Compound	Space group	Case	Method	Result
scheelite-type ZrSiO4	-	point defect N_O, 6.25% N doping	PBEsol	lattice constant a 4.749 Å; lattice constant c 10.49 Å; mean distance from the doped site to its nearest neighbour 1.731 Å; change in volume per atom 0.825 %
BiSbSeTe2	-	point defect Mg_Bi in a sheet, substitution level 1/4	PBE	lattice constant a 4.241 Å; lattice constant b 7.403 Å; height between the outermost atoms 7.213 Å; mean distance from the doped site to its 6 nearest neighbours 2.909 Å; change in area per atom -1.421 %
Na2CO3	C2/m, #12	point defect B_C, 25% B doping	PBEsol	lattice constant a 8.886 Å; lattice constant b 5.333 Å; lattice constant c 6.009 Å; mean distance from the doped site to its 3 nearest neighbours 1.365 Å; change in volume per atom 1.017 %
In2BrI	Amm2, #38	point defect Cl_Br, substitution level 1/6	PBE	lattice constant a 4.824 Å; lattice constant b 4.783 Å; lattice constant c 12.75 Å; mean distance from the doped site to its nearest neighbour 2.827 Å; change in volume per atom -0.422 %